Task: estimate the r2SCAN+U result for Fe7Al(PO4)8 in P1.
Answer: G 13 GPa and Young's modulus E 24 GPa

Task: estimate the DFT (r2SCAN) result for Mg5SeS4 in R-3m.
Answer: enthalpy of formation -1.62 eV/atom

Task: estimate the RPA on RPBE's orbitals, for r2SCAN's lowest face result for B2 RuAl in Pm-3m, no. 221.
Answer: γ_RPA 2.58 J m⁻²

Task: estimate the DFT (r2SCAN) result for MoSBr in F-43m.
Answer: G 37 GPa and Young's modulus E 91 GPa

Task: estimate the r2SCAN+rVV10 result for monoclinic Ba2PtSb2 in C2/m, no. 12.
Answer: average volume per atom 33.3 Å3/atom

Q: What does DFT (r2SCAN) give for an orthorhombic SrNi5As3(010) slab in Cmcm, no. 63 (no spin)?
A: The surface energy is 1.23 J m⁻².

Task: estimate the DFT (r2SCAN) result for Sc2PTe in R-3m.
Answer: average volume per atom 21.9 Å3/atom

Task: estimate the DD-r2SCANH with spin-orbit coupling result for orthorhombic ordered TlSe0.5S0.5 in Fmmm, no. 69.
Answer: computed bandgap energy 1.00 eV